When MnFe₆ intermetallic [C2/m] is calculated with MEAM (force field), the bulk modulus K is 164 GPa.
We ran WC on the (010) facet of Ge₂STe [Cm] (6.0 Å thick film) (remark: doubtful: it includes the strain energy of another functional's geometry) and found that its E_surf is 0.44 J/m^2.
We ran non-SCC DFTB+LJ (tight binding) on the (11-20) surface of w-BN [P63mc] (12.7 Å film) and found that its E_surf is 1.49 J/m^2.
We ran PBEsol on the hafnium zirconium oxide HfZr₃O₈ [Amm2] and found that its mean electronic dielectric constant ε_∞ is 5.481 and its static refractive index n(0) averaged over directions is 2.341.
When a neutral Ga interstitial in GaNb4Se8 [F-43m] (26-atom cell, from the pure elements) is calculated with LDA (remark: doubtful: it includes the strain energy of another functional's geometry), the formation enthalpy is 1.16 eV.
When the (0001) facet of α-quartz-type CO₂ (6.1 Å thick film) is calculated with HSE06@PBE, the conduction band minimum below the vacuum level is 3.33 eV.
When the (100) facet of cerium silver antimonide CeAgSb₂ [P4/nmm] (4.4 Å thick film) is calculated with PBEsol, the E_surf is 1.01 J/m^2.
We ran PBEsol on the Zn_Cu defect in TiCuAl₃ intermetallic [P3m1] (1 out of 6) and found that its energy of substitution is 0.38 eV.